Calculated properties

With HSE, we obtain for Mg5Pt2 (C2/c, monoclinic) a D(E) averaged from about 0.4 eV below to about 0.4 eV above E_F of 0.315 states/eV per atom. With GGA-PBEsol, we obtain for lead replacing gallium (Pb_Ga) (12-fold site) in Ga5PdSc3 (P-62m, hexagonal) (with 20% lead) a D(E) averaged from about 0.4 eV below to about 0.4 eV above E_F of 0.430 states/eV per atom. Calculations on Ag substituting for Au (10-fold site) in MgAu5As (P4/mmm) (1 in 20) with HSE yield a D(E) averaged from about 0.4 eV below to about 0.4 eV above E_F of 0.316 states/eV per atom. With HSE, we obtain for iron replacing copper (Fe_Cu) in Cu4Nb4Si4Ta (I4/m, tetragonal) (1 out of 8) a D(E) averaged from about 0.4 eV below to about 0.4 eV above E_F of 0.259 states/eV per atom, a spin polarization ratio near the Fermi energy of -6.35 %, a net magnetic moment of the simulation cell (spin only) of 3.069 μ_B and a maximum site-projected spin moment of 2.883 μ_B. Calculations on C4MoTaZr2 (P1, triclinic) with MS-B86bl yield a D(E) averaged from about 0.4 eV below to about 0.4 eV above E_F of 0.359 states/eV per atom. Calculations on TiIrO4 (I41md) with v2-sregTM yield a D(E) averaged from about 0.4 eV below to about 0.4 eV above E_F of 0.422 states/eV per atom. Calculations on neutral antisite tellurium on the palladium sublattice (Te_Pd) (site 3 of 3) in Pd3Se2Te8Ti2 (P3m1, trigonal) (45-atom simulation cell) with optB88-vdW yield a D(E) averaged from about 0.4 eV below to about 0.4 eV above E_F of 0.566 states/eV per atom. With HSE, we obtain for Al9Cu2Pt4 (P3m1, trigonal) a D(E) averaged from about 0.4 eV below to about 0.4 eV above E_F of 0.161 states/eV per atom. With GGA-PBEsol, we obtain for Bi substituting for Ge in ZrNiGe (P4/nmm) (1 in 8) a D(E) averaged from about 0.4 eV below to about 0.4 eV above E_F of 0.570 states/eV per atom. Calculations on Ag4Au5Zn4 (P-1, triclinic) with r2SCAN+SOC (remark: doubtful) yield a D(E) averaged from about 0.4 eV below to about 0.4 eV above E_F of 0.299 states/eV per atom. Calculations on AlGa5Sr (P4mm, tetragonal) with r²SCAN yield a D(E) averaged from about 0.4 eV below to about 0.4 eV above E_F of 0.282 states/eV per atom. With BLYP+U, we obtain for NO5V2W (Pc, monoclinic) (two solute atoms far from each other) a D(E) averaged from about 0.4 eV below to about 0.4 eV above E_F of 0.096 states/eV per atom, a spin polarization ratio near the Fermi energy of 98.86 %, a net magnetic moment of the simulation cell (spin only) of 6 μ_B and a maximum site-projected spin moment of 1.714 μ_B. With r²SCAN, we obtain for tellurium replacing bismuth (Te_Bi) in BiCaCu (P63mc, hexagonal) (1 out of 8) (remark: doubtful: it relaxed to a cell whose proportions differ from the given one's by over 8%) a D(E) averaged from about 0.4 eV below to about 0.4 eV above E_F of 0.355 states/eV per atom. Calculations on YScSe2 (P4/mmm) with HLE17 yield a D(E) averaged from about 0.4 eV below to about 0.4 eV above E_F of 0.756 states/eV per atom. With HSE, we obtain for a neutral vacancy on the iridium sublattice (V_Ir) (site 1 of 2) in CrIr2Rh (I-4m2, tetragonal) (32-atom simulation cell) a D(E) averaged from about 0.4 eV below to about 0.4 eV above E_F of 0.632 states/eV per atom, a spin polarization ratio near the Fermi energy of 26.58 % and a maximum site-projected spin moment of 3.358 μ_B. With r²SCAN, we obtain for a neutral C vacancy in AlMoCN (P3m1) (36-atom cell) a D(E) averaged from about 0.4 eV below to about 0.4 eV above E_F of 0.375 states/eV per atom. Calculations on a neutral Ta vacancy in TaCuGe (Pnma) (24-atom cell) with DFT-LDA yield a D(E) averaged from about 0.4 eV below to about 0.4 eV above E_F of 0.362 states/eV per atom. With optPBE-vdW, we obtain for a neutral vacancy on the tin sublattice (V_Sn) in Si2SnY5 (I4/mcm, tetragonal) (32-atom simulation cell) a D(E) averaged from about 0.4 eV below to about 0.4 eV above E_F of 1.071 states/eV per atom. With r2SCAN+D3(BJ)-ATM, we obtain for a neutral vacancy on the oxygen sublattice (V_O) (next to 1 Hf and 1 Mo) in Ba3Hf2MoO9 (P-3m1, trigonal) (30-atom simulation cell) a D(E) averaged from about 0.4 eV below to about 0.4 eV above E_F of 0.132 states/eV per atom, a spin polarization ratio near the Fermi energy of 94.76 %, a net magnetic moment of the simulation cell (spin only) of 6 μ_B and a maximum site-projected spin moment of 1.658 μ_B. Calculations on Cu2NbZn3 (P4/mmm, tetragonal) with GGA-PBEsol yield a D(E) averaged from about 0.4 eV below to about 0.4 eV above E_F of 0.365 states/eV per atom. With GGA-PBEsol, we obtain for BaPSb2 (C2/m, monoclinic) a D(E) averaged from about 0.4 eV below to about 0.4 eV above E_F of 0.158 states/eV per atom. Calculations on antimony replacing tin (Sb_Sn) (site 3 of 3) in Ge4Sn3 (P-1, triclinic) (1 out of 12) with DFT-LDA yield a D(E) averaged from about 0.4 eV below to about 0.4 eV above E_F of 0.150 states/eV per atom. Calculations on Fe6P4Zr (P-6m2, hexagonal) with SCAN yield a D(E) averaged from about 0.4 eV below to about 0.4 eV above E_F of 0.536 states/eV per atom. With optB88-vdW, we obtain for aluminum replacing silicon (Al_Si) in RuSiTi (Pnma, orthorhombic) (1 out of 8) a D(E) averaged from about 0.4 eV below to about 0.4 eV above E_F of 0.568 states/eV per atom. Calculations on zirconium replacing tantalum (Zr_Ta) (site 1 of 3) in ordered Ta0.875Nb0.125 (I4/mmm, tetragonal) (with 14.3% zirconium) with TM yield a D(E) averaged from about 0.4 eV below to about 0.4 eV above E_F of 1.412 states/eV per atom. Calculations on neutral boron at an interstitial site (B_i) in N3NbTa2 (P63/mmc, hexagonal) (48-atom simulation cell) with r²SCAN yield a D(E) averaged from about 0.4 eV below to about 0.4 eV above E_F of 0.292 states/eV per atom. With TM, we obtain for CdGaInZr5 (Ima2, orthorhombic) a D(E) averaged from about 0.4 eV below to about 0.4 eV above E_F of 1.170 states/eV per atom. Calculations on gold replacing tungsten (Au_W) in orthorhombic tungsten diphosphide (with 8.33% gold) with r2SCAN+D3(BJ)-ATM+SOC (remark: doubtful: the average over energy may be far from the value at the Fermi level itself, and can even change the other way) yield a D(E) averaged from about 0.4 eV below to about 0.4 eV above E_F of 0.214 states/eV per atom. With r2SCAN+SOC, we obtain for Sc substituting for Ni in Ni2In3 (P-3m1) (8.33% Sc) a D(E) averaged from about 0.4 eV below to about 0.4 eV above E_F of 0.356 states/eV per atom. With OFR2, we obtain for cadmium replacing manganese (Cd_Mn) in BiMnO4 (Cmmm, orthorhombic) (1 out of 4) a D(E) averaged from about 0.4 eV below to about 0.4 eV above E_F of 0.193 states/eV per atom, a spin polarization ratio near the Fermi energy of 14.82 %, a net magnetic moment of the simulation cell (spin only) of 9.407 μ_B and a maximum site-projected spin moment of 3.164 μ_B. Calculations on Cd substituting for Na in Na2RuF6 (P-31m) (1 in 6) with GGA-PBEsol yield a D(E) averaged from about 0.4 eV below to about 0.4 eV above E_F of 0.447 states/eV per atom, a spin polarization ratio near the Fermi energy of -96.32 %, a net magnetic moment of the simulation cell (spin only) of 5 μ_B and a maximum site-projected spin moment of 1.066 μ_B. Calculations on Ag substituting for Au in Sr2AuGa4Ge3 (P-4m2) (1 in 4) with HSEsol yield a D(E) averaged from about 0.4 eV below to about 0.4 eV above E_F of 0.273 states/eV per atom.